Simulation summary

NaBaYCl6 [P-31c, #163] was studied in r2SCAN+rVV10, where its quadrupole coupling size (Ba) equals 2.15 MHz, its highest NQR line (Ba) equals 1.08 MHz, its field gradient Vzz (Y) equals 0.009 ×10²¹ V/m², its field gradient's asymmetry (Y) equals 0.00, its field gradient Vzz (Cl) equals 3.78 ×10²¹ V/m² and its field gradient's asymmetry (Cl) equals 0.64.
Within DFT (r2SCAN), ScCuAu4 [P4/mmm, #123] is found to have a quadrupole coupling size (Cu) of 3.65 MHz and a highest NQR line (Cu) of 1.82 MHz.
Within DFT (r2SCAN), Au4InGaBi2 [P2/m] is found to have a quadrupole coupling size (Ga) of 29.4 MHz and a highest NQR line (Ga) of 14.7 MHz.
Within DFT (r2SCAN), double perovskite Ba2LuOsO6 is found to have a quadrupole coupling size (Lu) of 49.4 MHz, a highest NQR line (Lu) of 10.6 MHz, a field gradient Vzz (O) of 5.53 ×10²¹ V/m², a field gradient's asymmetry (O) of 0.04, a quadrupole coupling size (O) of 3.42 MHz and a highest NQR line (O) of 1.03 MHz.
Within DFT (r2SCAN), Ba2Ag3In4Al [P-4m2, #115] is found to have a quadrupole coupling size (Al) of 3.90 MHz and a highest NQR line (Al) of 1.17 MHz.
Cs2NaYSb2 [Ibam] was studied in r2SCAN+rVV10, where its quadrupole coupling size (Na) equals 1.66 MHz, its highest NQR line (Na) equals 0.949 MHz, its field gradient Vzz (Y) equals -4.81 ×10²¹ V/m², its field gradient's asymmetry (Y) equals 0.56, its field gradient Vzz (Sb) equals 9.99 ×10²¹ V/m² and its field gradient's asymmetry (Sb) equals 0.24.
Hf5Ge3B [P63/mcm, #193] was studied in DFT (r2SCAN), where its quadrupole coupling size (B) equals 0.720 MHz and its highest NQR line (B) equals 0.360 MHz.
NbVMn4 [F-43m, #216] was studied in DFT (r2SCAN), where its quadrupole coupling size (V) equals 0.897 MHz, its highest NQR line (V) equals 0.192 MHz, its field gradient Vzz (Mn) equals -1.95 ×10²¹ V/m², its field gradient's asymmetry (Mn) equals 0.36, its quadrupole coupling size (Mn) equals 15.5 MHz and its highest NQR line (Mn) equals 4.55 MHz.
SrLaCuGe3 [Fmmm] was studied in DFT (r2SCAN), where its quadrupole coupling size (La) equals 5.83 MHz, its highest NQR line (La) equals 1.15 MHz, its field gradient Vzz (Cu) equals 3.54 ×10²¹ V/m², its field gradient's asymmetry (Cu) equals 0.16, its quadrupole coupling size (Cu) equals 18.9 MHz and its highest NQR line (Cu) equals 9.47 MHz.
Within DFT (r2SCAN), double perovskite Sr2NdTaO6 is found to have a quadrupole coupling size (Ta) of 373 MHz and a highest NQR line (Ta) of 74.9 MHz.
Within DFT (r2SCAN), RuSb [Pnma, #62] is found to have a quadrupole coupling size (Sb) of 156 MHz and a highest NQR line (Sb) of 42.5 MHz.
Within DFT (r2SCAN), La2MgZn4Si3 [P-4m2, #115] is found to have a quadrupole coupling size (Mg) of 11.1 MHz and a highest NQR line (Mg) of 3.34 MHz.
Within DFT (r2SCAN), Ba2MnSe2F2 [P-4m2] is found to have a quadrupole coupling size (Mn) of 9.50 MHz, a highest NQR line (Mn) of 2.85 MHz, a field gradient Vzz (Se) of 11.3 ×10²¹ V/m² and a field gradient's asymmetry (Se) of 0.97.
Within r2SCAN+rVV10, OsOCl2 [Immm] is found to have a quadrupole coupling size (Cl) of 39.2 MHz and a highest NQR line (Cl) of 20.4 MHz.
K5BaZrAs4 [Cc, #9] was studied in r2SCAN+rVV10, where its quadrupole coupling size (Zr) equals 7.93 MHz and its highest NQR line (Zr) equals 2.19 MHz.
Zr3RhPd2Al3 [P-62m, #189] was studied in DFT (r2SCAN), where its quadrupole coupling size (Al) equals 0.364 MHz and its highest NQR line (Al) equals 0.099 MHz.
C17H17ClN2O [P-1, #2] was studied in r2SCAN+rVV10, where its quadrupole coupling size (Cl) equals 68.8 MHz and its highest NQR line (Cl) equals 34.5 MHz.
Within DFT (r2SCAN), ScTaFe2 [P4/mmm, #123] is found to have a quadrupole coupling size (Ta) of 638 MHz, a highest NQR line (Ta) of 136 MHz, a field gradient Vzz (Fe) of -0.33 ×10²¹ V/m² and a field gradient's asymmetry (Fe) of 0.48.
CoPdPt [Cmcm] was studied in DFT (r2SCAN), where its quadrupole coupling size (Pd) equals 38.1 MHz and its highest NQR line (Pd) equals 11.4 MHz.
Within r2SCAN+U+rVV10, KHgMnCl5 [C2/c] is found to have a quadrupole coupling size (Mn) of 12.2 MHz and a highest NQR line (Mn) of 3.40 MHz.
YbMn2Ge2 [I4/mmm, #139] was studied in DFT (r2SCAN), where its quadrupole coupling size (Ge) equals 43.7 MHz and its highest NQR line (Ge) equals 7.29 MHz.
Within r2SCAN+U, Li2Cu2(SO4)3 [C2/c, #15] is found to have a quadrupole coupling size (Cu) of 122 MHz and a highest NQR line (Cu) of 61.5 MHz.
Within DFT (r2SCAN), LaZrRh [P4/nmm, #129] is found to have a quadrupole coupling size (Zr) of 26.0 MHz, a highest NQR line (Zr) of 7.80 MHz, a field gradient Vzz (Rh) of 5.38 ×10²¹ V/m² and a field gradient's asymmetry (Rh) of 0.00.
Within r2SCAN+rVV10, C6H2O2F4 [P21/c, #14] is found to have a quadrupole coupling size (O) of 9.78 MHz and a highest NQR line (O) of 2.63 MHz.